## transition state 2 of the aqueous Si(OH)$_3$-N(SiH$_3$)$_2$ + H$_2$SO$_4$ reaction (Si-N cleavage, silicon nitride cluster model), 3 further explicit waters, etchant at 1 mol/L, its parts already together, associative path; at this point: Si-N breaks
B3LYP-D4/C-PCM results
d(Si–N) for the bond to the leaving group: 2.436 Å
magnitude of the imaginary wavenumber: 177 cm^-1